DFT results

At the r²SCAN level, tetragonal Cd1 Gd1 Sn2 (space group P4/mmm) shows a mean Bader atomic volume of gadolinium of 19.1 Å^3, a mean Bader atomic volume of cadmium of 23.2 Å^3 and a mean Bader atomic volume of tin of 28.9 Å^3.
At the r²SCAN level, Pt6AgSb (space group Fm-3m) shows a shear modulus μ of 53.0 GPa, a modulus of elasticity in tension of 147 GPa, a Poisson ratio of 0.39, a theoretical density of 18.1 g/cm3, a B of 219 GPa and an A^U of 0.31.
According to r²SCAN, orthorhombic Ge2 Nd1 Pd1 (space group Cmcm) has a volume-normalised absorption cross-section of a small spherical particle in water over 400–700 nm of 17 μm²/μm³ and a volume-normalised absorption cross-section of a small spherical particle in water over 700–1350 nm of 6.2 μm²/μm³.
At the r2SCAN+rVV10 level, orthorhombic In2 La1 Sb2 (space group Cmcm) shows a zz component of the La electric-field-gradient tensor in its principal axis system of 6.00 ×10²¹ V/m², an asymmetry parameter of the electric field gradient at La of 0.39, a size of the La NMR quadrupolar coupling CQ of 29.9 MHz and a highest La NQR frequency of 6.31 MHz.
At the r²SCAN level, orthorhombic Ni1 Si2 Zr1 (space group Cmcm) shows a density of states at the Fermi level of 0.19 per eV per atom.
At the r2SCAN + spin-orbit coupling level, Na2CaZrSi2O7F2 (space group P21/c) shows a valence-band spin splitting Δv of 0.00 meV, a valence-band spin-splitting constant of 0.00 eV Å, a conduction-band spin splitting Δc of 0.00 meV and a linear spin-splitting coefficient of the conduction band of 0.00 eV Å.
According to r²SCAN, trigonal Ag2 S2 Sr1 (space group P-3m1) has a band-gap shift per unit pressure of 23.4 meV/GPa, a calculated volume deformation potential of the band gap aV of -1.42 eV, a calculated aV (lowest direct gap) of -1.42 eV and a B of 60.7 GPa.
At the r²SCAN level, tetragonal Co1 Mn2 Ru1 (space group P4/mmm) shows a manganese 3d density of states at the Fermi energy per eV per manganese atom of 0.37, a cobalt 3d density of states at the Fermi energy per eV per cobalt atom of 0.23 and a ruthenium 4d density of states at the Fermi energy per eV per ruthenium atom of 0.94.
According to r2SCAN+U, hexagonal Cs2NaFeF6 (space group R-3m) has a bulk modulus K of 39 GPa.
According to r²SCAN, orthorhombic As1 Nd1 S1 (space group Pnma) has a mean net atomic charge of Nd from Bader analysis of 1.85 e, a mean net atomic charge of As from Bader analysis of -0.54 e and a mean net atomic charge of S from Bader analysis of -1.31 e.
According to r2SCAN+rVV10, monoclinic C13H12N4O3S (space group P21/m) has a me* along b of 14 m_0 and a me* along a of 17 m_0.
At the r²SCAN level, the 193Ir Mössbauer resonance in tetragonal Ir4 Si3 Sr1 (space group P4/mmm) shows a δIS (Ir, rel. to Ir metal) of -0.23 mm/s.
At the r²SCAN level, W8Cr (space group I4/mmm) shows an imaginary part of the interband dielectric function at 3 eV of 21 and an imaginary part of the interband dielectric function at 5 eV of 21.
According to r²SCAN, monoclinic Co3 Fe1 Pt1 (space group P21/m) has a Fe 3d orbital occupancy per atom of 6.6, an occupied Fe 3d band centre relative to EF of -3.26 eV, a Co 3d orbital occupancy per atom of 7.7, an occupied Co 3d band centre relative to EF of -2.76 eV, a Pt 5d orbital occupancy per atom of 9.0 and an occupied Pt 5d band centre relative to EF of -4.04 eV.
According to r²SCAN, B2 PdCu (remark: metallic, and in good metals electrons carry most of the heat) has an electronic heat conductivity λe at room temperature by the Wiedemann–Franz–Lorenz law of 200 W/(m·K), a bulk-to-shear modulus ratio of 3.49, a longitudinal speed of sound of 4.75 km/s, a S-wave velocity VS of 2.16 km/s, a Debye velocity of 2.44 km/s, a Debye temperature of 307 K and a glass limit of κ_lat of 0.90 W/(m·K).
According to r²SCAN, orthorhombic C2 Co1 Tb1 (space group Amm2) has a terbium 5d density of states at the Fermi energy per eV per terbium atom of 0.24, a cobalt 3d density of states at the Fermi energy per eV per cobalt atom of 0.77 and a carbon 2p density of states at the Fermi energy per eV per carbon atom of 0.12.